First-principles data

r²SCAN+rVV10 gives Sr2NF (R-3m) a B0 of 64 GPa.
r²SCAN+rVV10 gives ZrTi₄MoO₁₃ (C2/m, #12) a B0 of 122 GPa.
r²SCAN+rVV10 predicts that KCoGa6 (P4/mmm) has a B0 of 61 GPa.
r2SCAN meta-GGA predicts that CaMn2Ga2C (P4/mmm) has a B0 of 101 GPa.